Simulation summary

Within r2SCAN, ScBiFe2O6 [R3] (remark: doubtful) is found to have an electron effective mass of 7.78 m_e.
GeSi9 [I-4m2] (+1.6% uniaxial strain along [100]) was studied in PBE, where its electron effective mass equals 0.28 m_e.
Within PBE+U, KLiMn3O6 [C2] (under an applied pressure of 12 GPa) is found to have an electron effective mass of 2.05 m_e.
An ultrathin sheet of WMoS3Se (uniaxial strain of +0.8% in the sheet plane, transverse to the shortest primitive vector) was studied in r2SCAN, where its electron effective mass equals 0.38 m_e.
Within LDA, MnCl2 [C2/m] (shear strain of +3% between the [010] and [100] directions) (remark: doubtful) is found to have an electron effective mass of 1.84 m_e.
Within PBE, MgZn5O6 [P31m] is found to have an electron effective mass of 0.19 m_e.
Within rVV10, Al2B2N3As [Pmm2] (under an applied pressure of 8 GPa) (remark: doubtful: the gap is so narrow that the bands may be inverted) is found to have an electron effective mass of 0.14 m_e.
Within GLLB-SC, Pb2AlBiO6 [Fm-3m] (remark: doubtful: the differences between the cells may be largely numerical noise or rounding) is found to have an electron effective mass of 0.31 m_e.